{"compound": "gas-phase reaction TiCl3(NHEt) → TiCl3 + NHEt", "method": "CCSD(T)//PBE0-D3(BJ)", "remark": "not checked against measurements", "bond dissociation enthalpy at 298 K [kJ/mol]": 333.3}
{"compound": "wurtzite GaN", "space_group": "P63mc", "system": "interstitial Cl", "method": "HSE06", "remark": "a lower state may be missing; the host's gap may be too narrow; this method missed its lab check", "transition level above valence band (+1/-1) [eV]": 2.63, "transition level below conduction band (+1/-1) [eV]": 0.58}